crystal	symmetry	system	theory	result
BaAgPb6	P4/mmm	-	LDA	volume 31.8 Å3/atom
PtHf2S4Se2	No. 8	-	r2SCAN+D3(BJ)	direction-averaged hole mass mh (harmonic mean) 0.474 m₀
Cd7S5SeTe	No. 160	-	r²SCAN	density of states N(E) averaged over approximately EF ± 0.4 eV 0.092 states/eV per atom
Al2S3	No. 109	at the lattice parameters of Al2Se3	r²SCAN	electron band mass 0.37 m₀